DFT results

We ran HSE06 on r²SCAN geometries on a Ga atom (bonded to 5 O; to 4 O without the defect; 3.57 Å from the defect) at interstitial H (charge -1; as a hydroxyl; nearest metals Zn at 2.4 Å, Ga at 2.4 Å, Ga at 2.8 Å, Ga at 3.4 Å and Ga at 3.6 Å) in amorphous InGaZnO4 (cooled at 270 K/ps) (remark: such values missed their lab check; a learned potential made the glass; metals trap two of the electrons, and in HSE06 such forms are almost never as stable as charge +1; includes a lasting rearrangement of the glass) and found that its nuclear quadrupole coupling constant C_Q of ⁷¹Ga is -26.3 MHz.